Calculated properties

According to r2SCAN+rVV10, AgAu3In4Te8 (P1, No. 1) (remark: without spin-orbit coupling) has a calculated band gap of 0.00 eV. According to G0W0 with spin-orbit coupling, Mg4Cd8Zn4OTe15 (P1, No. 1) has a calculated band gap of 1.56 eV. According to DFT (r2SCAN), YNi4As2 (P42/mnm) has a magnetic moment per atom of 0.00 μ_B/atom. According to DFT (r2SCAN), an isolated Cu impurity in Fe2Ir3 (R-3m, No. 166) has a Cu solution enthalpy of 0.01 eV, a ΔH_sol(Cu) at saturation of 0.01 eV, a misfit volume of Cu of -0.2 Å^3 and a heat of solution at saturation minus that from the element of 0.00 eV.